Computed values

PBEsol gives the (11-20) facet of Mg3Y4Bi [R-3m, rhombohedral] (13.3 Å film) a WF of 3.67 eV. HSE12 predicts that the (1 0 0) facet of Hf4ZrC2N3 [C2/m, monoclinic] (14.0 Å film) has a WF of 3.76 eV. PBEsol+U+SOC gives a thin (10-10)-oriented layer of GdPdSb (about 8 Å thick) a WF of 4.50 eV. rVV10+SOC predicts that a 2D sheet of MnAsSe4 [C2/m, monoclinic] (1 layer) has a WF of 5.54 eV. LDA gives the (10-10) facet of AlTiSiN [P63mc, hexagonal] (12.3 Å film) (remark: doubtful: a label or description may not fit the structure that was computed) a WF of 3.77 eV. HSE06 predicts that the (11-20) facet of PdAgSn2 [P-3m1, trigonal] (10.4 Å film) has a WF of 4.45 eV. HSE06 predicts that a sheet of Ge2SbS3 [P21/m] (2 layers) has a WF of 5.23 eV. HISS gives the (1 0 0) facet of IrZn8 [I4/mmm, tetragonal] (16.3 Å film) a WF of 3.99 eV. HSE06 predicts that the (1 1 0) facet of Y5ScCu4 [P4/mmm, tetragonal] (7.3 Å film) has a WF of 3.02 eV. HISS predicts that the (110) surface of Ti4Nb3 [I4/mmm] (6.9 Å film) has a WF of 4.66 eV. BEEF-vdW predicts that the (0 1 0) facet of MnFe2Ni3 [Amm2, orthorhombic] (6.9 Å film) has a WF of 4.59 eV. MS-PBEl gives the (0001) facet of VAu3 [P63/mmc, hexagonal] (9.2 Å film) (remark: not the ground state) a WF of 4.64 eV. HSE06 predicts that the (0001) facet of Co3Ga2Al2 [R-3m, rhombohedral] (12.8 Å film) has a WF of 4.70 eV. HSE06 predicts that the (1 0 0) facet of V3PtN [C2/m, monoclinic] (4.4 Å film) (remark: doubtful) has a WF of 4.72 eV. LDA gives a sheet of ZrTe [P4/nmm] (2 layers) a WF of 3.84 eV. r²SCAN+SOC gives the (0 0 1) facet of IrPtGe2 [P21/m, monoclinic] (6.2 Å film) a WF of 4.61 eV. LDA predicts that the (0 1 0) facet of Sc7Co2Se2 [Imm2, orthorhombic] (13.8 Å film) has a WF of 3.95 eV. PBEsol gives the (1 0 0) facet of Ta2SnSe4 [Imm2, orthorhombic] (3.4 Å film) a WF of 4.54 eV. LDA predicts that the (0 0 1) facet of Mo2Rh2Pt5 [C2/m, monoclinic] (15.6 Å film) has a WF of 5.11 eV. HSEsol predicts that the (0 0 1) facet of PdAu4Ag4 [I4/mmm, tetragonal] (4.0 Å film) has a WF of 4.90 eV. BEEF-vdW predicts that the (1 0 0) facet of Pt4Pd3 [Immm, orthorhombic] (6.9 Å film) has a WF of 5.10 eV. PBEsol gives the (0 0 1) facet of RuNiAl [Cmcm, orthorhombic] (5.7 Å film) a WF of 4.66 eV. HSE12s gives the (1 1 0) facet of Ir2Ni5Ga [Fmmm, orthorhombic] (10.4 Å film) a WF of 4.96 eV. HISS gives the (1 0 1) facet of YbCuSb2 [P4/nmm, tetragonal] (11.7 Å film) a WF of 4.95 eV.